According to DFT-PBEsol, monoclinic GeTi$_3$O$_8$ (No. 10) has an average Ti-site bond length (6 nearest neighbors) of 1.953 Å. According to r2SCAN+D3(BJ), WTiSSe3 (C2/m) has an average Ti-site bond length (6 nearest neighbors) of 2.534 Å. At the DFT-r2SCAN level, monoclinic Ge$_2$TiTe$_4$ (No. 12) shows an average Ti-site bond length (6 nearest neighbors) of 2.808 Å. At the r2SCAN+rVV10 level, In2TiSe3 (P21/m) shows an average Ti-site bond length (6 nearest neighbors) of 2.599 Å. At the r2SCAN+rVV10 level, monoclinic Ti$_4$Se$_3$Te$_5$ (No. 8) shows an average Ti-site bond length (6 nearest neighbors) of 2.710 Å. According to r2SCAN+D3(BJ), HfTiS3Se (Pm) has an average Ti-site bond length (6 nearest neighbors) of 2.466 Å. At the DFT-PBEsol level, monoclinic CrTiN$_2$ (No. 8) shows an average Ti-site bond length (6 nearest neighbors) of 2.113 Å. According to DFT-r2SCAN, monoclinic TiZr$_5$C$_6$ (No. 12) has an average Ti-site bond length (6 nearest neighbors) of 2.283 Å. According to DFT-r2SCAN, monoclinic Nb$_4$Co$_3$Ni$_3$Ti$_2$ (No. 6) has an average Ti-site bond length (6 nearest neighbors) of 2.438 Å. According to DFT-r2SCAN, monoclinic TiSi$_3$O$_8$ (No. 10) has an average Ti-site bond length (6 nearest neighbors) of 1.930 Å. At the r2SCAN+D3(BJ) level, monoclinic Ti$_4$S$_5$Te$_3$ (No. 6) shows an average Ti-site bond length (6 nearest neighbors) of 2.548 Å. At the DFT-PBEsol level, monoclinic TiRuNiSi$_3$ (No. 6) shows an average Ti-site bond length (6 nearest neighbors) of 2.595 Å. According to HSE06+D3, monoclinic TiPt$_2$S$_2$Se$_4$ (No. 8) has an average Ti-site bond length (6 nearest neighbors) of 2.491 Å. At the rev-vdW-DF2 level, TiPt2S3Se3 (Cm) shows an average Ti-site bond length (6 nearest neighbors) of 2.494 Å. At the DFT-PBEsol level, monoclinic TiWCo$_3$ (No. 9) shows an average Ti-site bond length (6 nearest neighbors) of 2.481 Å. According to DFT-r2SCAN, monoclinic Ti$_4$PAsSb$_2$ (No. 10) has an average Ti-site bond length (6 nearest neighbors) of 2.677 Å. At the DFT-r2SCAN level, TiCr3C2N2 (C2/m) shows an average Ti-site bond length (6 nearest neighbors) of 2.096 Å. At the DFT-r2SCAN level, monoclinic TiZrW$_2$C$_4$ (No. 10) shows an average Ti-site bond length (6 nearest neighbors) of 2.218 Å. At the r2SCAN+D3(BJ) level, monoclinic Ti$_4$GeSSe$_9$ (No. 8) shows an average Ti-site bond length (6 nearest neighbors) of 2.535 Å. According to DFT-r2SCAN, monoclinic NaTiHfTe$_4$ (No. 8) has an average Ti-site bond length (6 nearest neighbors) of 2.830 Å. According to r2SCAN+D3(BJ), Ti4SnS10 (C2/m) has an average Ti-site bond length (6 nearest neighbors) of 2.429 Å.